According to rev-vdW-DF2, SiH$_{3}$ on O-precovered Ru(10$\bar{1}$5) (8.9 O/nm²) (surface cell area 1.35 nm²) (remark: the layer rearranges into a higher form than its reference, and a lower one may exist; the search may have missed a lower arrangement of the layer) has a net Bader charge on the adsorbate of 0.23 e, a work function change on adsorption of -0.29 eV and a highest harmonic wavenumber of the adsorbate of 2157 cm-1.